At the DFT (r2SCAN) level, Y2CuP2 [P63/mmc] shows an enthalpy of formation of -1.4 eV atom⁻¹.
According to hybrid DFT (HSE06), NdP3O9 (neodymium metaphosphate) [C2221] (remark: 4f levels left out) has a calculated bandgap energy of 7.5 eV.